Simulation summary

DFT-r2SCAN run on Na2MnO2 (C2/c) finished: net magnetization = 0.00 μB per atom
DFT-r2SCAN run on Fe5Al6 (I4/mmm) finished: net magnetization = 0.00 μB per atom
r²SCAN+rVV10 run on ordered Sr0.5Ca0.5O2 (No. 12) finished: net magnetization = 0.00 μB per atom
DFT-r2SCAN run on RbGdHgSe3 (Cmcm) finished: net magnetization = 0.00 μB per atom
DFT-r2SCAN run on Ag2 C3 S3 (No. 2) finished: net magnetization = 0.00 μB per atom
r²SCAN+U run on VP2O7 (C2/c) (remark: the magnetic order is undecided) finished: net magnetization = 0.00 μB per atom
DFT-r2SCAN run on As1 Rh1 S1 (No. 198) finished: net magnetization = 0.00 μB per atom
DFT-r2SCAN run on In8Ru(PF6)7F6 (P-1) (remark: the magnetic order is undecided) finished: net magnetization = 0.05 μB per atom
MS2 run on Al1 Mg32 Pt16 Sn15 (No. 42) finished: net magnetization = 0.00 μB per atom
DFT-r2SCAN run on HoPd3S4 (Pm-3n) (remark: 4f moments left out) finished: net magnetization = 0.00 μB per atom
rev-vdW-DF2 run on Br1 Ir1 Nd1 (No. 166) (remark: 4f moments left out) finished: net magnetization = 0.00 μB per atom
r²SCAN+rVV10 run on Bi1 S2 Tl1 (No. 166) finished: net magnetization = 0.00 μB per atom
DFT-r2SCAN run on Cu2 Ir1 O6 (No. 58) finished: net magnetization = 0.00 μB per atom
r²SCAN+U run on Hf2 Mg1 Mn1 O6 (No. 146) finished: net magnetization = 0.00 μB per atom
r²SCAN+rVV10 run on InGa2P3 (Cc) finished: net magnetization = 0.00 μB per atom
r²SCAN+rVV10 run on Cs4VCl6 (R-3c) (remark: the magnetic order is undecided) finished: net magnetization = 0.00 μB per atom
r²SCAN+rVV10 run on O8 P2 Sn1 Sr1 (No. 12) finished: net magnetization = 0.00 μB per atom
DFT-r2SCAN run on AgCr7N16 (Amm2) finished: net magnetization = 0.11 μB per atom
DFT-r2SCAN run on As1 Ge1 Mo1 (No. 12) finished: net magnetization = 0.00 μB per atom
DFT-r2SCAN run on Ca3 Ir1 Zn2 (No. 62) finished: net magnetization = 0.00 μB per atom
r²SCAN+U run on O3 Sr2 V1 (No. 164) finished: net magnetization = 0.00 μB per atom
r²SCAN+rVV10 run on As1 O3 Sc1 (No. 160) finished: net magnetization = 0.00 μB per atom
DFT-r2SCAN run on Sc1 Zn2 (No. 194) finished: net magnetization = 0.00 μB per atom
r²SCAN+rVV10 run on Cl4 Hg3 O1 (No. 198) finished: net magnetization = 0.00 μB per atom
DFT-r2SCAN run on W2Mo3Si3 (Ibam) finished: net magnetization = 0.00 μB per atom
DFT-r2SCAN run on Ag2 Ga1 Sc1 (No. 225) finished: net magnetization = 0.00 μB per atom
DFT-r2SCAN run on Al4 Ca1 O8 Sr1 (No. 44) finished: net magnetization = 0.00 μB per atom
DFT-HSE06 run on Sr3Al2O6 (I4/mmm) finished: net magnetization = 0.00 μB per atom
r²SCAN+U run on double perovskite Ca2MnWO6 finished: net magnetization = 0.00 μB per atom
DFT-r2SCAN run on Cr5 Cs1 S8 (No. 12) finished: net magnetization = 0.00 μB per atom
r²SCAN+rVV10 run on Bi1 Cs1 Mg1 Se3 (No. 63) finished: net magnetization = 0.00 μB per atom
DFT-HSE06 run on Bi5 Li3 O24 P6 (No. 1) finished: net magnetization = 0.00 μB per atom